## zinc-blende beryllium polonide (F-43m, No. 216), neutral H interstitial, beryllium-rich, 32 atoms/cell
r²SCAN+D3(BJ)-ATM results
formation energy E_f: 2.34 eV

## strontium titanium oxide SrTi4O8 (R-3m, No. 166), Ti-site Mn (site 1 of 2), 1 of 8 replaced
DFT (r2SCAN) results
largest atomic spin magnetic moment: 4.255 Bohr magnetons

## gold aluminum sulfide AuAlS2 (Ibam, No. 72)
optB88-vdW results
average volume per atom: 21.8 Å3/atom

## GeHfSe (P4/nmm, No. 129), Se-site Cl, 1 of 16 replaced
hybrid DFT (HSE06) results
calculated ε(lowest unoccupied) − ε(highest occupied): 0.000 eV